formula  space group  case  theory  remark  result
Nb8ReN9  Cm, no. 8  near pair  HSEsol  -  N(E) within ~0.4 eV of EF 0.203 states/eV per atom
NbMnRu2  P4/mmm, no. 123  neutral Ru_Nb defect, periodic cell with 32 atoms  TASK  -  N(E) within ~0.4 eV of EF 0.618 states/eV per atom; near-EF spin polarization 52.78 %; net spin magnetic moment per cell 35.97 Bohr magnetons; highest spin moment of any atom 4.002 Bohr magnetons
Sc4ZrRh5  P4/mmm, no. 123  Ta_Zr defect, 1-in-4 replacement  PBEsol  -  ΔE_sub 0.96 eV
Zr3Pd12In  P4/mmm  neutral Zr vacancy (site 1 of 2), 32-atom cell, from the pure elements  PET-MAD-S 1.6 (machine-learned potential)  -  ΔEf 3.60 eV
BaCaSn(001) slab  Pnma, no. 62  slab thickness = 14.3 Å  HSE03  -  ionization potential 2.49 eV
BaRuO3 (barium ruthenate)  P6_3mc, no. 186  Fe_Ru defect, 25% Fe-doped  PBEsol+SOC  doubtful: the cells may be in different spin or electronic states, so their differences needn't come from the stated change  N(E) within ~0.4 eV of EF 0.510 states/eV per atom
SrRu2O6(10-11) slab  P-31m, no. 162  slab thickness = 13.5 Å  HSEsol  -  electron work function 5.19 eV
MgNiSn2  Cmmm, no. 65  -  HSE06  -  theoretical band gap Eg 0.00 eV
Al3B2As5  I-4m2, no. 119  Ga_B defect, 1-in-10 replacement  PBEsol  -  ΔE_sub -1.36 eV
Bi2GeO5  Cmc2_1, no. 36  -  PBEsol  -  median of the optical transition energies 6.505 eV
BaSrBi4S12  C2/m, no. 12  -  HSE06  -  ΔHf -0.30 eV/atom
Ba4Zn2In  R-3m  (10-11) surface, 9.8 Å film  PBEsol  -  specific surface energy 0.32 J m-2
TiMoN  P4/nmm, no. 129  neutral V_N defect, periodic cell with 24 atoms  r2SCAN  -  average outward movement of the atoms coordinating the defect site 0.035 angstrom; greatest distance moved by any host atom 0.161 angstrom
W2S3  P21/m  -  SOGGA11  -  N(E) within ~0.4 eV of EF 0.349 states/eV per atom
Hf4TiC2N3(010) slab  Immm, no. 71  slab thickness = 9.0 Å  r2SCAN  -  electron work function 2.75 eV
MgLaRu2Ge2  P4mm, no. 99  Ni_Ru defect, 1-in-8 replacement  r2SCAN  -  ΔE_sub 0.52 eV
O1-NiO2  P-3m1  Cu substituting for Ni, 1 in 9  r²SCAN+D3(BJ)  doubtful  length of lattice vector c 4.338 angstrom
ilmenite-type magnesium metagermanate  -  Pt_Mg defect, 1-in-8 replacement  PBEsol  -  net spin magnetic moment per cell 1.999 Bohr magnetons; highest spin moment of any atom 1.284 Bohr magnetons; median of the optical transition energies 9.729 eV
LaRhGe(110) slab  I4_1md, no. 109  slab thickness = 12.2 Å  r2SCAN  -  electron work function 3.42 eV
ZrGe5N8  I-4, no. 82  -  WC  doubtful: it includes the strain energy of another functional's geometry  ΔE_mix vs. I-43d Zr3N4 and I-43d Ge3N4 94.56 meV per atom
CrAs2 (chromium diarsenide)  C2/m, no. 12  (100) surface, slab thickness = 7.6 Å  r2SCAN  -  N(E) within ~0.2 eV of EF 0.531 states/eV per atom; near-EF spin polarization 42.18 %; highest spin moment of any atom 3.134 Bohr magnetons
Co5Ga4Al(101) slab  P4/mmm, no. 123  slab thickness = 5.6 Å  r2SCAN  doubtful  electron work function 4.24 eV
Pb6SSe3Te2  Pmm2, no. 25  In_Pb defect (site 2 of 6), 1-in-12 replacement  GAM  -  theoretical width of the largest electronic gap close to EF 0.287 eV; theoretical electronic gap between occupied and empty levels 0.000 eV
TlSbTeO6  P312  (11-20) surface, 5.3 Å film  PBEsol  -  electron affinity χ 4.42 eV